monoclinic FeMn3P4 [Pm]; SevenNet-l3i5 (machine-learned potential); energy of formation: -0.65 eV per atom
NbTe4W, free-standing 2D crystal, +3% biaxial strain in its plane; PET-OMAD-S (machine-learned potential); energy relative to the unstrained cell: 15.54 meV/atom; mean in-plane stress, positive in tension: 2.184 N/m